Simulation summary

* ScPt2Si (space group Cmcm), (132) surface: r2SCAN meta-GGA surface energy γ 1.8 J/m2
* ErPtSi (space group Pnma), (210) surface: r2SCAN meta-GGA surface energy γ 1.6 J/m2
* yttrium palladium antimonide (YPdSb) (space group F-43m), (210) facet: r²SCAN+rVV10 surface energy γ 1.5 J/m2
* ZrRhSb (space group F-43m), (110) surface: r²SCAN+rVV10 surface energy γ 1.9 J/m2